Computed values

| crystal | system | method | remark | shortest F–Hf bond length [Å] | F-Hf bond length (max) [Å] |
|---|---|---|---|---|---|
| F-terminated m-HfO2(-111) (18.3 F nm⁻²) | surface F atom (bonded to 3 Hf; 3.6 Å below the adsorbate-free surface's top heavy atom; one of 2 alike) beside intact adsorbed InMe3, coverage 0.76 per nm² | r²SCAN+rVV10 | the surface is metastable, as it has a lower form; partly dissociated, with a bond stretched by over 18%; at best metastable, as a reacted form is lower; a bond of the surface opens | 2.15 | 2.51 |